## Rb$_4$ThO$_4$ (rubidium thorium oxide) (P$\bar{4}$2$_1$c)
HSE06 hybrid DFT results
calculated smallest valence-to-conduction band separation at the same k-point: 3.43 eV

## InGeAsO6 (P312)
HSE06 hybrid DFT results
calculated smallest valence-to-conduction band separation at the same k-point: 4.11 eV

## NaLiTa$_2$O$_6$ (sodium lithium tantalum oxide) (R3)
HSE06 hybrid DFT results
calculated smallest valence-to-conduction band separation at the same k-point: 5.00 eV

## ZrNa$_2$TeO$_6$ (P2$_1$/c)
HSE06 hybrid DFT results
calculated smallest valence-to-conduction band separation at the same k-point: 4.62 eV